We ran DFT (PBEsol) on Ru2CuAl (I-4m2) (with the lattice vectors of Ag2CuAl) and found that its average nearest-neighbour interatomic distance is 2.705 Å and its average Ru-site bond length (12 nearest neighbors) is 2.758 Å.
When zinc-blende CdSe (biaxially strained by +0.8% in the (111) plane) is calculated with PBEsol+D3(BJ), the computed minimum direct band gap is 0.387 eV. In the lab, unstrained CdSe (sphalerite, F-43m) shows a band gap of 1.7 eV (300 K, direct).
When Cu (Fm-3m) is calculated with DFT (LDA), the mean density of states in a window of roughly ±0.4 eV centred on E_F is 0.318 states/eV per atom.
When zinc-blende GaP (F-43m) (+1.6% biaxial strain in the (001) plane, other dimensions held) is calculated with HSE06@PBE, the computed minimum direct band gap is 2.442 eV. In the lab, unstrained GaP (F-43m) shows a smallest direct gap of 2.88 eV (0 K, optical absorption).